First-principles data

compound	symmetry	case	theory	calculated E_gap [eV]
CdPb5Se6	C2/m, no. 12	-	HSE06 hybrid DFT	1.19
Ba2CuO2F	R-3m, no. 166	-	GW (G0W0 from r2SCAN)	3.66
Rb2MgGeTe4	I-42m, no. 121	+1.6% (100) biaxial strain, out-of-plane dimension fixed	B3LYP	2.02
NbRuCu4	F-43m, no. 216	-	HSE06 hybrid DFT	0.00
Nb2Ni	I4/mcm, no. 140	-	AM05	0.00
ordered Y2Hf0.5Zr0.5N3	C2/m, no. 12	(001) in-plane biaxial strain of -1.2%	r2SCAN meta-GGA	0.00
HfTiMnAu	P4mm	-	vdW-DF-cx	0.00
Cs2SeF4Cl2	I4/m	-	TPSS	3.06
V2MoCr	Fm-3m	+1.5% uniaxial strain along [110]	HSE06 hybrid DFT	0.00
HfNb3S6	R-3, no. 148	-	HSE06 hybrid DFT	1.13
MgYAl	P6_3/mmc, no. 194	-	HSE06 hybrid DFT	0.00
ScCuSe2	Pnma, no. 62	-	HSE06 hybrid DFT	1.79